Q: What does TASK give for near-interface As vacancy in HfO2/GaAs(110) (0.9 Å deep in GaAs, measured from interface 1 (upper (110) face of GaAs against HfO2), 3 Ga + 1 Hf neighbours) (remark: one site in one model; a metastable level in HSE06; the same calculation in HSE06 missed its lab check)?
A: The transition level above valence band of GaAs (+3/+2) is 0.03 eV.